First-principles data

LAK on r2SCAN geometries gives an In atom (neighbours O at 2.03, 2.09, 2.11, 2.26 and 2.28 Å; nearest metal In at 2.99 Å; 2.39 Å from the defect) at interstitial H (charge +1; as a hydroxyl; nearest metals In at 2.4 Å, Zn at 2.5 Å, In at 2.6 Å, Zn at 2.9 Å and In at 3.2 Å) in amorphous In-Zn oxide (In:Zn = 5:1) (remark: such values missed their lab check, which had only other elements; a learned potential made the glass) a ¹¹⁵In quadrupolar coupling constant C_Q of 311 MHz and an asymmetry ηQ of the quadrupole coupling tensor of 0.29.
r2SCAN predicts that an In atom (neighbours O at 2.03, 2.11, 2.12, 2.28 and 2.32 Å; nearest metal Ga at 2.98 Å; 2.58 Å from the defect) at an O vacancy (charge +2; the missing O was bonded to 2 In and 2 Zn; nearest metals In at 2.0 Å, Zn at 2.5 Å, In at 2.6 Å, Zn at 3.1 Å and Zn at 3.3 Å) in reduced-density amorphous InGaZnO4 (ρ = 5.53 g cm⁻³) (remark: such values missed their lab check, which had only other elements; a learned potential made the glass; includes a lasting rearrangement of the glass) has a ¹¹⁵In quadrupolar coupling constant C_Q of 453 MHz and an asymmetry ηQ of the quadrupole coupling tensor of 0.07.
r2SCAN gives an In atom (bonded to 6 O; to 5 O without the defect; 3.04 Å from the defect) at an O vacancy holding two H (charge +2; as one H on metal and a hydroxyl; the missing O was bonded to 1 In and 2 Ga; nearest metals In at 1.8 Å, Ga at 1.8 Å, Ga at 2.7 Å, Ga at 2.9 Å and Ga at 3.5 Å) in amorphous In-Ga oxide (In:Ga = 3:1) (remark: such values missed their lab check, which had only other elements; a learned potential made the glass; the sign means little, as η is near 1) a ¹¹⁵In quadrupolar coupling constant C_Q of 186 MHz and an asymmetry ηQ of the quadrupole coupling tensor of 0.90.
r2SCAN predicts that an In atom (bonded to 5 O at 2.08 to 2.19 Å) in a-In–Ga–Zn–O with cation ratio In:Ga:Zn = 3:1:2 (defect-free, quenched sample 1) (remark: such values missed their lab check, which had only other elements; a learned potential made the glass) has a ¹¹⁵In quadrupolar coupling constant C_Q of 276 MHz and an asymmetry ηQ of the quadrupole coupling tensor of 0.30.
HSE06 on r2SCAN geometries predicts that an In atom (neighbours O at 2.09, 2.10, 2.13 and 2.25 Å; H at 1.87 Å; nearest metal Ga at 2.99 Å; 1.87 Å from the defect) at an O vacancy holding two H (charge +2; as one H on metal and a hydroxyl; the missing O was bonded to 3 In and 1 Zn; nearest metals In at 2.1 Å, In at 2.1 Å, In at 2.6 Å, Zn at 2.7 Å and In at 3.6 Å) in amorphous In-Ga-Zn oxide (In:Ga:Zn = 5:1:3) (remark: such values missed their lab check, which had only other elements; a learned potential made the glass; includes a lasting rearrangement of the glass) has a ¹¹⁵In quadrupolar coupling constant C_Q of -174 MHz and an asymmetry ηQ of the quadrupole coupling tensor of 0.57.
r2SCAN gives an In atom (bonded to 6 O; 3.31 Å from the defect) at interstitial H (charge +1; as a hydroxyl; nearest metals In at 2.5 Å, In at 2.6 Å, In at 2.9 Å, In at 3.2 Å and Zn at 3.2 Å) in amorphous In-Zn oxide (In:Zn = 1:1) (remark: such values missed their lab check, which had only other elements; a learned potential made the glass; includes a lasting rearrangement of the glass; the sign means little, as η is near 1) a ¹¹⁵In quadrupolar coupling constant C_Q of -87 MHz and an asymmetry ηQ of the quadrupole coupling tensor of 0.98.
HSE06 on r2SCAN geometries predicts that an In atom (bonded to 5 O at 2.12 to 2.17 Å) in a-In–Ga–Zn–O with cation ratio In:Ga:Zn = 2:1:2 (defect-free, quenched sample 1) (remark: such values missed their lab check, which had only other elements; a learned potential made the glass) has a ¹¹⁵In quadrupolar coupling constant C_Q of 189 MHz.
LAK on r2SCAN geometries gives an In atom (bonded to 5 O at 2.02 to 2.27 Å) (the higher in coupling of 2 such) in a-In–Ga–Zn–O with cation ratio In:Ga:Zn = 2:2:1 (defect-free, quenched sample 4) (remark: such values missed their lab check, which had only other elements; a learned potential made the glass) a ¹¹⁵In quadrupolar coupling constant C_Q of 282 MHz.